Simulation summary

PET-MAD-S 1.6 (machine-learned potential) predicts that Mo3InS3 [P63/m] has a lowest ω$_{opt}$(Γ) (< 0 if imaginary) of 13.56 1/cm.
DFT (PBEsol) predicts that BaSr2Zn [P4/mmm] has a lowest ω$_{opt}$(Γ) (< 0 if imaginary) of 36.62 1/cm.